ZnAlON in No. 156
functional: DFT-r2SCAN
shear modulus: 86 GPa
Young's modulus: 222 GPa

scandium gallium antimonide Sc₁₀Ga₃Sb₃ in No. 189
functional: r2SCAN, with independent particles
film's extinction coefficient k at 365 nm: 1.83
film's refractive index n at 365 nm: 2.46